When Lu2Hf2O7 [Ama2] is calculated with hybrid DFT (HSE06), the calculated band gap is 5.29 eV.
We ran DFT (r2SCAN) on NaLi5Co8Al10 [#99] and found that its calculated band gap is 0.00 eV.
When Pr2SiO4Te [#57] is calculated with hybrid DFT (HSE06) (remark: 4f levels left out), the calculated band gap is 2.88 eV.
We ran hybrid DFT (HSE06) on cadmium metaborate (CdB2O4) [#173] and found that its calculated band gap is 5.34 eV.